With r²SCAN-D4//ωB97X-D3(BJ), we obtain for the gas-phase dissociative electron attachment e⁻ + HNEtMe → CH2NHMe + CH3⁻ (parent molecule: ethylmethylamine) (remark: not checked against measurements) a thermochemical reaction threshold ΔE(0 K) of 3.23 eV.
Calculations on the gas-phase dissociative electron attachment e⁻ + AlMe2(NMe3) → AlMe(NMe3) + CH3⁻ with B2GP-PLYP-D3(BJ)//ωB97X-D3(BJ) (remark: not checked against measurements) yield a thermochemical reaction threshold ΔE(0 K) of 2.35 eV.
Calculations on the gas-phase ion-pair formation e⁻ + Ge(O)Me2 → GeMe2⁺ + O⁻ + e⁻ with ωB97M-V//ωB97X-D3(BJ) (remark: not checked against measurements; unsure, as CCSD(T) disagrees) yield a thermochemical reaction threshold ΔE(0 K) of 11.03 eV.
Calculations on the reaction HfBr<sub>4</sub>(g) + e⁻ → HfBr<sub>3</sub>⁺(g) + Br⁻(g) + e⁻ with ωB97M-V//ωB97X-D3(BJ) (remark: not checked against measurements) yield a thermochemical reaction threshold ΔE(0 K) of 8.82 eV.
With B2GP-PLYP-D3(BJ)//ωB97X-D3(BJ), we obtain for the gas-phase dissociative electron attachment e⁻ + ZrF4(py) → ZrF3(py) + F⁻ (py: pyridine) (remark: not checked against measurements) a thermochemical reaction threshold ΔE(0 K) of 3.33 eV.
Calculations on the gas-phase reaction e + CFBr<sub>3</sub> → CBr<sub>3</sub> + F⁺ + 2e with B2GP-PLYP-D3(BJ)//ωB97X-D3(BJ) (remark: this method's mean absolute error is over its lab check's limit) yield a thermochemical reaction threshold ΔE(0 K) of 21.69 eV.
With PBE0-D3(BJ)//ωB97X-D3(BJ), we obtain for the gas-phase reaction e + SiHFBr → SiHBr + F⁺ + 2e (remark: not checked against measurements) a thermochemical reaction threshold ΔE(0 K) of 22.53 eV.
Calculations on the gas-phase dissociative electron attachment e⁻ + AlMe2(NMe2) → AlMe(NMe2) + CH3⁻ with ωB97M-V//ωB97X-D3(BJ) (remark: not checked against measurements) yield a thermochemical reaction threshold ΔE(0 K) of 3.65 eV.
Calculations on the gas-phase dissociative electron attachment e⁻ + SiMe2(NH2)2 → SiMe(NH2)2⁻ + CH3 with B2GP-PLYP-D3(BJ)//ωB97X-D3(BJ) (remark: not checked against measurements) yield a thermochemical reaction threshold ΔE(0 K) of 3.20 eV.
Calculations on dissociative electron capture by gaseous CF<sub>2</sub>ClCF<sub>2</sub>Cl to give CF<sub>2</sub>ClCF<sub>2</sub> + Cl⁻ (parent molecule: 1,2-dichlorotetrafluoroethane) with B2GP-PLYP-D3(BJ)//ωB97X-D3(BJ) (remark: not checked against measurements) yield a thermochemical reaction threshold ΔE(0 K) of -0.06 eV.
With PBE0-D3(BJ)//ωB97X-D3(BJ), we obtain for the gas-phase dissociative ionization e⁻ + GeCl4(py) → GeCl3(py) + Cl⁺ + 2 e⁻ (py: pyridine) (remark: not checked against measurements) a thermochemical reaction threshold ΔE(0 K) of 16.21 eV.
With PBE0-D3(BJ)//ωB97X-D3(BJ), we obtain for the gas-phase dissociative ionization e⁻ + BH2(vinyl) → BH(vinyl)⁺ + H + 2 e⁻ (remark: not checked against measurements) a thermochemical reaction threshold ΔE(0 K) of 11.27 eV.
Calculations on the gas-phase ion-pair formation e⁻ + SiH2(OMe2) → SiH2⁻ + Me2O⁺ + e⁻ with B2GP-PLYP-D3(BJ)//ωB97X-D3(BJ) (remark: not checked against measurements) yield a thermochemical reaction threshold ΔE(0 K) of 9.64 eV.
Calculations on the gas-phase dissociative ionization e⁻ + InMe2(NH3) → InMe(NH3)⁺ + CH3 + 2 e⁻ with B2GP-PLYP-D3(BJ)//ωB97X-D3(BJ) (remark: not checked against measurements) yield a thermochemical reaction threshold ΔE(0 K) of 7.71 eV.
Calculations on the gas-phase electron-impact dissociative ionization La(OH)<sub>2</sub> + e⁻ → OH⁺ + La(OH) + 2e⁻ with r²SCAN-D4//ωB97X-D3(BJ) (remark: not checked against measurements) yield a thermochemical reaction threshold ΔE(0 K) of 18.11 eV.
With PBE0-D3(BJ)//ωB97X-D3(BJ), we obtain for the gas-phase dissociative electron attachment e⁻ + i-C3F7OCH3 → CH3OC(CF3)2 + F⁻ (parent molecule: heptafluoroisopropyl methyl ether) (remark: not checked against measurements) a thermochemical reaction threshold ΔE(0 K) of 1.31 eV.
With PBE0-D3(BJ)//ωB97X-D3(BJ), we obtain for the gas-phase dissociative electron attachment e⁻ + Ru(MeCp)(NH2) → Ru(MeCp)⁻ + NH2 (remark: not checked against measurements; a ground state's spin is unsure) a thermochemical reaction threshold ΔE(0 K) of 3.42 eV.
With r²SCAN-D4//ωB97X-D3(BJ), we obtain for the reaction RuCl2(CO)(g) + e⁻ → RuCl2⁻(g) + CO(g) (remark: not checked against measurements) a thermochemical reaction threshold ΔE(0 K) of -0.77 eV.
With B2GP-PLYP-D3(BJ)//ωB97X-D3(BJ), we obtain for the gas-phase ion-pair formation e⁻ + Co(CO)(NO)(OH2) → Co(NO)(OH2)⁻ (as loosely held pieces) + CO⁺ + e⁻ (remark: not checked against measurements) a thermochemical reaction threshold ΔE(0 K) of 15.02 eV.
Calculations on the gas-phase ion-pair formation e⁻ + Si(iPr)F2 → Si(iPr)F⁺ + F⁻ + e⁻ with ωB97M-V//ωB97X-D3(BJ) (remark: not checked against measurements) yield a thermochemical reaction threshold ΔE(0 K) of 9.97 eV.
Calculations on dissociative electron capture by gaseous CHClBrI to give CHClI + Br⁻ with B2GP-PLYP-D3(BJ)//ωB97X-D3(BJ) (remark: not checked against measurements) yield a thermochemical reaction threshold ΔE(0 K) of -0.77 eV.
Calculations on the electron-attachment-induced fragmentation of vapor-phase AlH<sub>2</sub>I into AlHI⁻ and neutral H with r²SCAN-D4//ωB97X-D3(BJ) (remark: not checked against measurements) yield a thermochemical reaction threshold ΔE(0 K) of 1.64 eV.
Calculations on the reaction C<sub>2</sub>HF(g) + e⁻ → C<sub>2</sub>F⁺(g) + H⁻(g) + e⁻ (parent molecule: fluoroacetylene) with PBE0-D3(BJ)//ωB97X-D3(BJ) (remark: not checked against measurements) yield a thermochemical reaction threshold ΔE(0 K) of 16.07 eV.
With B2GP-PLYP-D3(BJ)//ωB97X-D3(BJ), we obtain for the gas-phase ion-pair formation e⁻ + SnH3(SiMe3) → SnH3⁻ + SiMe3⁺ + e⁻ (remark: not checked against measurements) a thermochemical reaction threshold ΔE(0 K) of 7.34 eV.